DFT results

a-InGaZnO$_4$ at a low density of 5.53 g/cm³, Zn atom (bonded to 5 O; 3.90 Å from the defect) at an O vacancy holding one H (charge -1; as H on metal; the missing O was bonded to 1 Ga and 3 Zn; nearest metals Zn at 2.0 Å, Ga at 2.2 Å, Zn at 2.5 Å, Zn at 2.5 Å and Zn at 2.7 Å) / HSE06 on r2SCAN geometries (remark: such values missed their lab check; a learned potential made the glass; it may ionize in a larger cell; metals trap two of the electrons, and in HSE06 such forms are almost never as stable as charge +1) / ⁶⁷Zn NQCC (C_Q) -27.6 MHz